First-principles data

crystal; symmetry; system; theory; remark; result
gaseous Fe(C16H21N) (C16H21N has SMILES CCCCN(Cc1ccc[cH-]1)C[c-]1cccc1); -; from the crystal with space group P21/c, 4 formula units per primitive cell; rev-vdW-DF2; -; "electric dipole moment 0.69 D; average Fe-C bond distance 2.024 Å"
reaction Ir(EtCp)* + O* → Ir* + cyclo[C(CH2CH3)(O)CHCHCHCH]* on Ir(100); -; -; r²SCAN+rVV10//rev-vdW-DF2; "the same calculation in rev-vdW-DF2 missed its lab check; only an estimate, as no saddle converged"; ΔE‡ from the separately adsorbed reactants 2.88 eV
gaseous BHMe; -; name: hydrido(methyl)boron; binary-encounter-Bethe (BEB) theory on G0W0 levels//ωB97X-D3(BJ); not checked against measurements; electron energy E_max at peak ionization cross section 67 eV
a shorted capacitor of monoclinic (P21/c) Hf0.5Zr0.5O2 (001) between N-ended TiN(111) electrodes; -; 8 cation planes thick, ordered alloy, clamped to the polar phase's lattice, twofold axis a along the polar phase's long axis, rock-salt TiN strained to fit the film, abrupt single-domain model; PBEsol with a finer k-mesh on r²SCAN+rVV10 geometries; "not checked against measurements; an electrode reconstructed; an electrode reconstructed in the reference capacitor"; energy relative to the same capacitor with the film in the polar phase -20 meV per formula unit
orthorhombic Hf0.5Zr0.5O2(100) on amorphous SiO2; -; "added Cl atom (bonded to 1 Zr at 2.40 Å and 2 Hf at 2.52 to 2.83 Å; 0.6 Å into the orthorhombic Hf0.5Zr0.5O2 from the interface) at an O vacancy with added Cl (charge +1; 0.6 Å into the orthorhombic Hf0.5Zr0.5O2 from the interface) in a stack"; r²SCAN ΔSCF on HSE06 geometries; "atoms' shifts narrowly missed their lab check; one small model of the interface; the alloy is an ordered stand-in"; core-level Cl 2p3/2 binding energy (from the valence band maximum of orthorhombic Hf0.5Zr0.5O2, calibrated to one measured line) 197.31 eV
bare Co(0001) surface; -; ordered monolayer of the phosphonic acid C10H6F17O3P (R-PO(OH)2 → RPO3* + H2, R = 1H,1H,2H,2H-perfluorodecyl); rev-vdW-DF2; this kind of calculation missed its lab check; SAM packing density with the lowest energy per adsorbate (2.72 vs 3.17 vs 3.81) 3.81 molecules/nm²
XeF2 adsorbed on hydroxylated monoclinic HfO2(001), with 7.6 bridging OH per nm²; -; coverage 0.95 per nm², intact; r²SCAN+rVV10; at best metastable, as a reacted form is lower in r2SCAN+rVV10; "net atoms-in-molecules (Bader) charge on the adsorbate -0.01 e; vacuum level shift upon adsorption -0.26 eV"
otherwise H-covered Si(001)-2×1 with unrebonded SB steps; -; "reaction AsH2* + H* → AsH* + H2(g) (elimination from an adsorbed fragment; the group's H leaves with the other site's H, and its As atom bonds to that site) at two neighbouring atoms of a step's edge (Si-AsH2 and Si-H), 4.73 nm² cell"; RPBE//r²SCAN+rVV10; not checked against measurements; kinetic barrier, largest minimum-to-TS energy rise 1.93 eV
amorphous indium gallium zinc oxide with an atomic ratio of In:Ga:Zn = 3:2:1; -; "O atom (bonded to 1 In, 1 Ga and 1 Zn; 3.78 Å from the defect) at an O vacancy with one H 3.5 Å away (charge -1; as H on metal; the missing O was bonded to 1 Ga and 3 Zn; the metals nearest to the vacant site are Zn at 1.5 Å, Ga at 1.7 Å, Zn at 2.0 Å, In at 3.3 Å and Ga at 3.5 Å)"; r²SCAN; "such values missed their lab check; a learned potential made the glass; metals trap two of the electrons, and in HSE06 such forms are almost never as stable as charge +1"; "¹⁷O quadrupole coupling C_Q (eQV_zz/h) 5.38 MHz; η_Q 0.41"
Ni2Al3; P-3m1; Os migration by the vacancy mechanism, on Ni's site, paired with a vacancy of Ni; optB86b-vdW on r²SCAN geometries; not checked against measurements; binding energy of the solute–vacancy pair (positive values mean binding) 0.10 eV
θ-alumina; -; N_{O}–N_{O} center, charge -1, spin 1/2, on the O site with 3 Al at a mean 1.79 Å and the O site with 3 Al at a mean 1.79 Å, about C2h symmetry, nucleus: O with 3 Al at 1.78 to 1.87 Å, 2.92 Å from the atom with the most spin, mean of 4 alike; PBEsol on HSE06 geometries; this charge is never the stable one; "a_iso(¹⁷O) -2.47 MHz; axial component of the ¹⁷O hyperfine tensor, (A∥ − A_iso)/2 -1.28 MHz; C_Q(¹⁷O) 2.77 MHz; Voronoi spin population of the atom 0.007 electrons"
rutile tin dioxide; -; Al_{Sn}–In_{Sn} center, charge -1, spin 1/2, about Cs symmetry, nucleus: Sn with 6 O at 2.02 to 2.11 Å, 3.72 Å from the atom with the most spin; PBEsol on HSE06 geometries; the isotropic part lacks core polarization; "Fermi contact term of the ¹¹⁹Sn hyperfine interaction 35.2 MHz; ¹¹⁹Sn dipolar hyperfine coupling T (A∥ = a_iso + 2T) -0.33 MHz"
near-interface N dangling bond with mixed back bonds (two Al, one Ga) for SiO2 on polar-oriented Al0.25Ga0.75N; -; 0.8 Å into the Al0.25Ga0.75N from interface 2, the N face, (000-1), of Al0.25Ga0.75N against SiO2, total charge 0, reaction: N-H → bare N + H on a nearby anion; HSE06 + transition-state theory with a kT/h prefactor; "one path at one site in one model; not checked against measurements"; "log10 of the ZPE-corrected forward rate constant in s⁻¹ at 125 °C -0.5; log10 of the ZPE-corrected forward rate constant in s⁻¹ at 400 °C 5.2"
hydrogen-passivated Si0.5Ge0.5(100)-2×1 surface with a single H bonded to every dimer atom; -; "etch step (*Si)SiH3 + *Ge-H → *Si-*Ge + SiH4(g) (SiH4 leaving, with a neighbour's H; once the site has reacted with 2 H2), Si site with initial bond lengths Si–H 1.48, 1.49, 1.49 Å and Si–Si 2.35 Å, 2.35 Å bond cleaved, 1.22 nm² cell"; r²SCAN+rVV10; "this method missed its lab check on desorption; may include the relief of strain in an etched pit; one random arrangement of the alloy"; reaction energy (products separated) 1.94 eV
NbN(100), starting from the clean surface, with 1.3 N per nm² each exchanged for 3 Cl; -; reaction N(surface) + 3 HCl(g) → 3 Cl(surface) + NH3(g), surface area of 0.78 nm² per cell; r²SCAN+rVV10; not checked against measurements; cumulative average reaction energy up to this coverage, starting from zero -4.02 eV
rhombohedral perovskite lanthanum aluminate; -; H_{i} center, spin magnetic moments of 1 and 0 μB in charge states 0 and -1, respectively; HISS + one-dimensional multiphonon theory with HSE06 coupling; "one charge is never the lowest (negative U); one vibration describes it poorly; from an extrapolated curve; such values missed their lab check badly, and real capture can be far faster"; σ_n(T = 300 K) for direct multiphonon capture of an electron at a defect of charge 0 1.5e-14 cm²
wz-AlN:Zn,Hf with 8.33% Zn and 8.33% Hf as percentages of all cation sites; -; (0001) film, -1% biaxial strain, Al40Zn4Hf4N48 SQS cell, homogeneous polarization switching via the h-BN-like structure; r²SCAN; "the same calculation in r2SCAN+rVV10 missed its lab check; real films switch at far lower fields"; "intrinsic coercive field from the maximum slope of the switching path, forward 35.6 MV/cm; intrinsic switching field from the maximum slope of the energy path, backward 35.6 MV/cm"
argutite (germanium dioxide); -; Cr_{Ge} center, charge +1, spin 1/2, about D2h symmetry, nucleus: Ge with 6 O at 1.87 to 1.96 Å, 3.46 Å from the atom with the most spin, mean of 4 alike; HSE; -; "Voronoi spin population of the atom 0.003 electrons; s-projected spin magnetization within the atom's PAW sphere 0.001 electrons; spin-up minus spin-down p occupation in the atom's PAW sphere 0.002 electrons; N_d↑ − N_d↓ in the atom's PAW sphere 0.001 electrons"
reaction Ru(EtCp)2* → Ru(EtCp)* + (EtCp)* on Al/Ru-terminated RuAl(110); -; -; harmonic transition-state theory on RPBE//rev-vdW-DF2; "the saddle is mainly another motion than the bond's breaking; the reactant is unbound in this method, so this means little"; "base-10 logarithm of the forward reaction rate constant in s⁻¹ at 200 °C -9.4; base-10 logarithm of the forward reaction rate constant in s⁻¹ at 300 °C -5.5; base-10 logarithm of the forward reaction rate constant in s⁻¹ at 400 °C -2.7"
Ga dangling bond (backed by three N) with added OH near the interface of HfO2 on GaN(0001); -; 0.7 Å deep in GaN, interface 1, Ga-face (0001) GaN/HfO2; HISS; "one site in one model; shallow levels aren't counted; a lower structure may be missing; the passivant also bonds to other atoms; its depth differs with its charge"; equilibrium defect charge state across the full band gap of GaN 0.00 e
Ru(EtCp)2 adsorbed on bare TiN(111), ending in Ti; -; adsorbed without dissociation, 0.68/nm²; r²SCAN+rVV10; "this method missed its lab check; the program warned about an electronic state; partly dissociated, with a bond stretched by over 18%; may include a change of the slab's magnetic state; the slab's magnetism is unchecked; the slab's magnetism is probably much exaggerated; at best metastable, as a reacted form is lower in r2SCAN+rVV10"; adsorption energy (negative if bound) -5.80 eV
amorphous-phase HfAl2O5; -; reaction Al-O + H2 → Al-H + H-O of one molecule with one Al-O bond, for cleavage of one typical Al–O bond of length 1.79 Å, Al center bound to 4 O, departing O bound to 1 Al and 2 Hf, angles at O of 120° and 128° to the bond; r²SCAN on r²SCAN+rVV10 geometries; "barely checked against measurements; a learned potential made the glass; other bonds change too; probably about 0.2 eV too low, to judge by coupled cluster on molecules; the search is unsure in glasses with a metal; the attacked bond doesn't fully break"; "transition state energy E_TS (referenced to the free gas and pristine glass) 2.65 eV; energy barrier relative to the most stable pre-reaction complex at the bond 2.29 eV"
gas-phase ion-pair formation e⁻ + BMe2(OtBu) → BMe(OtBu)⁺ + CH3⁻ + e⁻; -; -; CCSD(T)//ωB97X-D3(BJ); not checked against measurements; E_th (thermochemical, 0 K) 9.47 eV
EtNH2 adsorbed on bare monoclinic ZrO2(-111); -; adsorbed without dissociation, 0.75/nm²; r²SCAN+rVV10 in VASP; -; adsorption energy (negative if bound) -1.57 eV